crystal, symmetry, system, method, remark, electron affinity (EA) [eV], lab value
BiTeI, P63mc, "sheet, 2 layers", r²SCAN+D4, doubtful, 3.91, -
Sb2Se3, Pnma, "sheet, 2 layers", HSE06@PBE, -, 4.02, Sb2Se3 (Pnma): electron affinity 4.15 eV